Computed values

Sb2ScY (P-3m1) / HSEsol / D(E) averaged from about 0.2 eV below to about 0.2 eV above E_F 0.127 states/eV per atom
Ca6Mg2O (Fm-3m), (1 1 1) surface, 11.7 Å thin film / GGA-PBEsol / D(E) averaged from about 0.2 eV below to about 0.2 eV above E_F 0.900 states/eV per atom
ScGeBiTe4 (R3m) / r2SCAN+rVV10 / hole effective mass (harmonic mean over directions) 0.200 mₑ
MgCd3Zn2Te5S (Cm) / PET-OMat-S (machine-learned potential) / mean atomic volume 31.8 Å3/atom